Simulation summary

MACE-MPA-0 (machine-learned potential) predicts that the (110) surface plane of monoclinic niobium diarsenide (NbAs2) (C2/m) (9.3 Å film) has a surface energy per unit area of 1.40 J m⁻².
DFT-PBEsol predicts that a substitutional Cu impurity at the Ni site in tetragonal IrRhNi2Al4 (P4/mmm) (1 in 8) has a substitution energy of 0.81 eV.
rev-vdW-DF2 gives the (001) surface plane of monoclinic PdAu2Sn2 (C2/c) (6.6 Å film) (remark: doubtful: it includes the strain energy of another functional's geometry) a surface energy per unit area of 0.75 J m⁻².
optPBE-vdW predicts that the (10-10) surface of La3Au2Ag3 (P-62m) (12.9 Å film) (remark: doubtful) has an electronic DOS in a window of about ±0.2 eV centered on the Fermi energy of 0.961 states/eV per atom.